First-principles data

crystal  symmetry  case  method  remark  result  measured
antifluorite Mg2Si  -  -3.6% uniaxial strain along [001], other dimensions held  PBEsol+D3(BJ)  -  calculated E_gap 0.00 eV  unstrained Mg2Si (antifluorite, Fm-3m): band gap 0.77 eV (0 K)
Ba2SrB2O6  R-3m  -  GGA-PBEsol  -  long-wavelength refractive index n∞ averaged over polarisation directions 1.846; ne − no -0.150  -
TaSTe  F-43m, #216  -  r²SCAN  -  D(E) averaged from about 0.4 eV below to about 0.4 eV above EF 0.718 states/eV per atom  -
HgCdSTe  R3m, #160  -  GGA-PBEsol  doubtful  κL along the c axis at room temperature 1.219 W/(m K)  -
Pt5Au  P4/mmm, #123  +1.2% biaxial strain in the (001) plane  optB88-vdW  -  cell volume per atom 16.2 Å^3/atom  -
zinc-blende InSb  F-43m, #216  +1.2% uniaxial strain along [110]  HSE  doubtful: the gap is so narrow that the bands may be crossed or inverted  calculated E_gap 0.07 eV  unstrained InSb (sphalerite, F-43m): band gap 0.18 eV (at Γ)
B4NPAs2  Pm, #6  -  MACE-MPA-0 (machine-learned potential)  doubtful: the cell is unstable against strain in DFT  bulk modulus 171 GPa  -
TaNbPt2  C2/m, #12  -  HSE  -  bulk modulus 260 GPa  -